Simulation summary

We ran r²SCAN+rVV10 on monoclinic RbLiSnO₂ (C2/m, no. 12) and found that its formation enthalpy is -1.65 eV/atom.
We ran DFT (PBEsol) on tetragonal Zr₄NiP (P4/mcc, no. 124) and found that its net magnetization is 0.00 μB/atom.
We ran hybrid DFT (HSE06) on Sc3Ga5O12 (Cm) and found that its theoretical band gap is 4.87 eV.
We ran DFT (r2SCAN) on the (001) surface of Sc4TiN5 (I4/mmm) and found that its r²SCAN adsorption energy E_ads of molecularly adsorbed NH₃ is -0.59 eV.
When orthorhombic Sr₃Ni₂Al₉(031) surface (Immm, no. 71) (spin-unpolarized) is calculated with r²SCAN+rVV10 (remark: perhaps lowered by a distortion), the surface energy per unit area is 1.00 J/m2.
We ran r²SCAN+rVV10 on monoclinic ZnScGaO₄ (C2/m, no. 12) and found that its V/N is 11.2 Å^3/atom.
We ran r²SCAN+rVV10 on the (011) surface of Na3GdBr6 (P21/c) and found that its surface energy per unit area is 0.28 J/m2.
We ran G0W0@r²SCAN, before the exciton on orthorhombic K₂SnP₂ (Ibam, no. 72) and found that its theoretical G0W0 band gap without excitonic effects is 2.55 eV.
When monoclinic lanthanum orthoantimonate (P2₁/c, no. 14) is calculated with r²SCAN+rVV10, the ρ_calc is 6.49 g cm⁻³, the formation energy with respect to competing phases is 123 meV atom⁻¹ and the cohesive energy is 5.58 eV/atom.
When triclinic Au₃(NO₂)₄(NO₃)₁₆As (P-1, no. 2) is calculated with HSE06+D3, the formation enthalpy is -0.15 eV/atom.
When AgInSiSe4 (I-4) is calculated with hybrid DFT (HSE06), the theoretical band gap is 2.36 eV.
We ran DFT (r2SCAN) on AgMg2InS4 (Cm) and found that its ρ_calc is 3.52 g cm⁻³, its formation energy with respect to competing phases is 37 meV atom⁻¹ and its cohesive energy is 3.65 eV/atom.
We ran r²SCAN+rVV10 on orthorhombic osmium disilicide (Cmce, no. 64) and found that its bulk modulus K is 225 GPa.
When calcite-type indium(III) borate is calculated with r²SCAN+rVV10, averaged at 300 K, the average hole effective mass is 1.73 m_0.
When orthorhombic Sc₃Ge₇ (Cmmm, no. 65) is calculated with DFT (PBEsol), the bulk modulus K is 89 GPa.
When V-phase Ti₄Ni₄Si₇(411) surface (spin-unpolarized) is calculated with DFT (r2SCAN), the surface energy per unit area is 2.12 J/m2.
When monoclinic ScHf₃S₆ (C2/m, no. 12) is calculated with r²SCAN+rVV10, the formation enthalpy is -1.89 eV/atom.
When triclinic Na₁₂Co₄TaO₄(CO₃)₄(PO₄)₃ (P1, no. 1) is calculated with r²SCAN+U, the net magnetization is 0.00 μB/atom.
In the lab, CaTaO2N (Pnma) shows an optical gap of 2.4 eV (perovskite, powder, 298 K, diffuse reflectance onset). When orthorhombic calcium tantalum oxynitride (Pnma, no. 62) is calculated with hybrid DFT (HSE06), the theoretical band gap is 1.87 eV.
When Ge3Si (P-4m2) is calculated with r²SCAN+rVV10, the formation enthalpy is 0.01 eV/atom.
When Ni at a substitutional site (Ni_{Ge}) in diamond-cubic germanium is calculated with r²SCAN, against HSE06's band edges, the defect acceptor level above the valence band edge is 0.26 eV and the depth of the deepest CTL from the closest band edge is 0.26 eV.
When monoclinic SrGa₂O(BO₃)₂ (Cm, no. 8) is calculated with the study of doping limits (r²SCAN, against HSE06's band edges), the p-type dopability limit above the valence band edge is 1.66 eV.
We ran DFT (r2SCAN) on cubic Mg₂Rh₃Si (P4₁32, no. 213) and found that its formation enthalpy is -0.59 eV/atom.
We ran r²SCAN+U on monoclinic MgTi₅O₁₀ (P2₁, no. 4) and found that its formation enthalpy is -3.25 eV/atom.